Simulation summary

When a substitutional strontium impurity at the aluminum site (Sr_Al) in aluminum nitride (charge +1, spin 1, about Cs symmetry, nucleus: N with 4 Al at 1.85 to 1.90 Å, 2.78 Å from the atom with the most spin, mean of 2 alike) is calculated with r²SCAN on HSE06 geometries (remark: the sign means little, as η is near 1), the quadrupole coupling eQVzz/h of ¹⁴N is 0.10 MHz.